Compound	Space group	Theory	Result
RbCuFeBr5	P1	r²SCAN+U+rVV10	number of 4p electrons per rubidium atom in filled states 6.0; centre of gravity of the occupied Rb 4p states with respect to the top of the valence band -9.75 eV; number of 3d electrons per copper atom in filled states 9.5; centre of gravity of the occupied Cu 3d states with respect to the top of the valence band -2.15 eV; number of 3d electrons per iron atom in filled states 6.2; centre of gravity of the occupied Fe 3d states with respect to the top of the valence band -4.09 eV
C11H9F2N3O	P-1	r²SCAN+rVV10	atomic volume 10 Å³ per atom
UTlCl4	No. 15	r²SCAN+U	c-axis hole mass mh,c 0.17 m0; effective hole mass parallel to b 17 m0; hole effective mass perpendicular to the bc plane 38 m0
Y3SbSe	Pnma	r²SCAN+rVV10	main component Vzz of the EFG tensor at Sb -11.1 ×10²¹ V/m²; asymmetry parameter of the electric field gradient at Sb 0.72; unsigned quadrupole coupling constant (QCC) of Sb 146 MHz; max. NQR freq. (Sb) 40.4 MHz; main component Vzz of the EFG tensor at Se -2.65 ×10²¹ V/m²; asymmetry parameter of the electric field gradient at Se 0.83
ZnMgNaF6	No. 102	r²SCAN	total magnetic moment per atom 0.1 μB per atom
Ta8N	P42/mnm	r²SCAN	ρλ figure of merit along the worst transport axis 16.6 ×10⁻¹⁶ Ω m²
Np2AmO6	P-3m1	r²SCAN+U	400–700 nm absorption cross section per volume of a sphere in water in the small-particle limit 7.0 μm²/μm³; 700–1350 nm absorption cross section per volume of a sphere in water in the small-particle limit 4.6 μm²/μm³
NbFe4Ag	F-43m	r²SCAN	reflectivity (450 nm) 49 %; reflectivity (550 nm) 60 %; reflectivity (633 nm) 58 %; reflectivity (650 nm) 58 %
La2Pd5Zn3	Ibam	r²SCAN	400–700 nm absorption cross section per volume of a sphere in water in the small-particle limit 17 μm²/μm³; 700–1350 nm absorption cross section per volume of a sphere in water in the small-particle limit 5.8 μm²/μm³
HoSmO2Se	No. 11	r²SCAN	heat of formation -3.4 eV per atom
Ru2MgGe2	No. 127	r²SCAN	Im ε_inter at ħω = 3 eV 10; Im ε_inter at ħω = 5 eV 12
AlPdTe4	No. 12	r²SCAN+rVV10	reflectivity (450 nm) 47 %; reflectivity (550 nm) 63 %; reflectivity (633 nm) 69 %; reflectivity (650 nm) 69 %
AgBiOTe	P4/nmm	r²SCAN	11 component of the elastic stiffness tensor in Voigt notation 125 GPa; 12 component of the elastic stiffness tensor in Voigt notation 55.3 GPa; 13 component of the elastic stiffness tensor in Voigt notation 47.7 GPa; 33 component of the elastic stiffness tensor in Voigt notation 99.2 GPa; 44 component of the elastic stiffness tensor in Voigt notation 20.6 GPa; 66 component of the elastic stiffness tensor in Voigt notation 42.0 GPa
TlBaBiBr6	P-31c	r²SCAN+rVV10	shortest Bi–Br bond length 2.87 Å; shortest Ba–Br bond length 3.22 Å; shortest Tl–Br bond length 3.27 Å
Pd2SrP2	No. 139	r²SCAN	density of states at the Fermi level 0.36 per eV per atom
Al2Pt4ScY	No. 187	r²SCAN	shortest Pt–Al bond length 2.58 Å; shortest Sc–Pt bond length 2.84 Å; shortest Y–Pt bond length 2.93 Å